NiAsSe in P2₁3, Te substituting for Se, 1 in 8 by MACE-MPA-0 (machine-learned potential) → energy of substitution 0.43 eV
AgPS3 in C2/m, (110) surface, 17.0 Å film by PBE → surface energy per unit area 0.05 J m⁻²
W₂SSe₃ in P3m1 by PBE+D3(BJ) → lattice parameter a 3.247 angstrom, cell parameter along the c axis 12.62 angstrom
3R graphite (carbon), neutral C vacancy, 32-atom cell, from the pure elements by rev-vdW-DF2 → E_form 7.93 eV [experiment: C (graphite, P63/mmc): vacancy formation energy = 7 eV (experimental estimate)]
AgTeSe₂ in I4/mmm by LDA (remark: doubtful: it includes the strain energy of another functional's geometry) → mixing energy relative to AgTe₃ and AgSe₃ in the Im-3m structure -23.69 meV per atom
Sr₂WCrO₆ in P4/mmm by PBE → average DOS within approximately ±0.4 eV of the Fermi level 0.223 states/eV per atom, electron spin polarization in an energy window around E_F 5.18 %, largest local magnetic moment (spin contribution) 2.315 μB
Co4PdPtNi8 in P2/m by MACE-MPA-0 (machine-learned potential) → G_VRH 98.28 GPa, Young's modulus E in the Hill approximation 254.2 GPa, highest Γ-point phonon frequency of the simulation cell 298.4 1/cm, mixing energy relative to Co₂PdNi₄ and Co₂PtNi₄ in the R-3m structure -0.779 meV per atom, Poisson's ratio (Hill) 0.293, longitudinal wave velocity of the polycrystalline aggregate 5.758 km s⁻¹
Sc₆AlInN₈ in P2/m by LDA (VWN) (remark: doubtful: it includes the strain energy of another functional's geometry) → mixing energy relative to Sc₃InN₄ and Sc₃AlN₄ in the R-3m structure 17.51 meV per atom